| Compound | Symmetry | Functional | Result |
|---|---|---|---|
| rhombohedral SrLa₂TiO₆ | #148 | DFT (PBEsol) | elastic constant C13 40.94 GPa; elastic constant C33 168.3 GPa; elastic constant C44 35.29 GPa; ν (Hill average) 0.301; longitudinal wave speed cL in a polycrystal 5.369 km/s; vt (polycrystal) 2.864 km/s |
| rhombohedral GaBN₂ | #160 | optB88-vdW | elastic constant C13 100.0 GPa; elastic constant C33 611.9 GPa; elastic constant C44 126.8 GPa; ν (Hill average) 0.266; theoretical Vickers hardness (Hv, empirical model) 18.83 GPa; longitudinal wave speed cL in a polycrystal 8.793 km/s |
| tetragonal PtAg₃ | #139 | hybrid DFT (HSE06) | elastic constant C13 111.2 GPa; elastic constant C33 145.4 GPa; elastic constant C44 61.24 GPa; ν (Hill average) 0.358; longitudinal wave speed cL in a polycrystal 3.675 km/s; vt (polycrystal) 1.728 km/s |
| trigonal SrRh₂O₆ | #162 | DFT (PBEsol) | elastic constant C13 58.21 GPa; elastic constant C33 86.48 GPa; elastic constant C44 36.05 GPa; maximum local spin moment 0.177 μB; ν (Hill average) 0.328; longitudinal wave speed cL in a polycrystal 5.211 km/s |
| tetragonal Bi₃O₄Br | #123 | vdW-DF3-opt2 | elastic constant C13 33.20 GPa; elastic constant C33 76.91 GPa; elastic constant C44 24.40 GPa; ν (Hill average) 0.281; longitudinal wave speed cL in a polycrystal 3.582 km/s; vt (polycrystal) 1.976 km/s |
| tetragonal Be₂CuAlTe₄ | #121 | DFT (r2SCAN) | elastic constant C13 43.19 GPa; elastic constant C33 91.42 GPa; elastic constant C44 43.29 GPa; ν (Hill average) 0.258; longitudinal wave speed cL in a polycrystal 4.472 km/s; vt (polycrystal) 2.555 km/s |
| tetragonal MgHgGe₂As₄ | #82 | DFT (r2SCAN) | elastic constant C13 48.61 GPa; elastic constant C33 80.84 GPa; elastic constant C44 41.43 GPa; ν (Hill average) 0.288; longitudinal wave speed cL in a polycrystal 4.275 km/s; vt (polycrystal) 2.334 km/s |
| rhombohedral Ni₄Sn | #166 | DFT (r2SCAN) | elastic constant C13 116.9 GPa; elastic constant C33 264.9 GPa; elastic constant C44 70.50 GPa; maximum local spin moment 0.853 μB; ν (Hill average) 0.365; longitudinal wave speed cL in a polycrystal 4.849 km/s |